Calculations on CsBiFe2O5 in #13 with PBE+U yield a net magnetic moment of 0.00 μB per atom.
With r²SCAN, we obtain for Fe4RuRh3 in P4/mmm an energy above competing phases of 24 meV/atom, a cohesive energy of 5.33 eV/atom and a states at Fermi level of 0.49 per eV per atom.
With r²SCAN, we obtain for LuGaAl in #62 (without spin polarization) a bulk modulus of 88 GPa.
Calculations on thallium bismuth sulfide in #166 with r2SCAN+rVV10 yield a density of 7.41 g/cm³, an energy above competing phases of -21 meV/atom and a cohesive energy of 3.26 eV/atom.
Calculations on Cs2CaCl4 in I4/mmm with PBE yield a formation energy of -2.25 eV per atom.
Calculations on Na3Mg2(CN2)2(N3)3 in C2/m with r2SCAN+rVV10 yield a formation energy of -0.40 eV per atom.
Calculations on CaCoOsSi2 in #119 with r²SCAN yield a volume of 16.0 Å³ per atom.
With r2SCAN+D3, we obtain for BiSeI in Pnma a formation energy of -0.49 eV per atom. Experimentally, it has a formation enthalpy of -27.2 kcal/mol (vapour pressure measurement).
With PBE, we obtain for lithium metatitanate in #15 a volume of 10.6 Å³ per atom.
With r2SCAN+rVV10, we obtain for CsMgPdF5 in #63 a bulk modulus of 78 GPa.
With r2SCAN+U, we obtain for Na2V3O5 in Cm a calculated band gap of 0.00 eV.
With r²SCAN, we obtain for NbFe4As2 in #136 a net magnetic moment of 1.39 μB per atom.
Calculations on Mn2Pt in #62 with r²SCAN yield a net magnetic moment of 0.06 μB per atom.
With r2SCAN+U, we obtain for CoFe2RuO6 in #146 a density of 5.90 g/cm³ and an energy above competing phases of 60 meV/atom.
Calculations on CsAuO in #139 with HSE06 yield a calculated band gap of 2.50 eV.
Calculations on Ba3In2P4 in #15 with r²SCAN yield an electronic permittivity by r2SCAN of 8.49.
With r2SCAN+U, we obtain for NiAl2GeO6 in #146 a density of 5.18 g/cm³.
Calculations on Ti4O5 in #87 with r²SCAN yield a formation energy of -2.95 eV per atom.
Calculations on MgZrN2 in Fd-3m with HSE06 yield a calculated least direct gap of 1.70 eV.
Calculations on LiAg3F6 in #148 with r²SCAN yield a formation energy of -1.59 eV per atom.
With r2SCAN0, we obtain for lithium fluoroborate in #31 a calculated least direct gap of 13.06 eV, a density of 2.71 g/cm³ and an energy above competing phases of 11 meV/atom. Experimentally, LiBF4 (orthorhombic) has a density of 1.967 g/cm³.
Calculations on LaRe4Si2 in #65 with r²SCAN yield a density of 12.77 g/cm³, an energy above competing phases of -49 meV/atom, a cohesive energy of 6.67 eV/atom and a states at Fermi level of 0.56 per eV per atom.
With r²SCAN, we obtain for SrMgVN3 in #15 a net magnetic moment of 0.00 μB per atom.
With r2SCAN+D4, we obtain for Sb2OCl8 in #2 a net magnetic moment of 0.00 μB per atom.
With r²SCAN, we obtain for Y6CoBi2 in #14 a formation energy of -0.47 eV per atom.
Calculations on Sr2TlIn in Fm-3m with r²SCAN yield a volume of 33.9 Å³ per atom.
Calculations on NaMnCrBr6 in F-43m (transition: Curie) with r2SCAN+U fit to orders, Monte Carlo yield a Curie temperature by the fit to orders of 267 K.
With r²SCAN, we obtain for Cu2MnFeS4 in #6 a largest atomic moment of 3.87 μB, a magnetisation of 0.00 T, a size of the spin polarisation at Fermi level of 0.0 % and a lead of parallel spins over the best other order of -168 meV per magnetic atom.
With optB86b-vdW, we obtain for Ba3Sc2O5Cl2 in #139 a formation energy of -3.31 eV per atom.
With r²SCAN, we obtain for anti-Ruddlesden–Popper Ca4As2O a density of 3.42 g/cm³, an energy above competing phases of -51 meV/atom and a cohesive energy of 4.37 eV/atom.
Calculations on LaPtB in I41md with r²SCAN yield a formation energy of -0.69 eV per atom.
Calculations on La2FeReN5 in #124 with r²SCAN yield a formation energy of -0.92 eV per atom.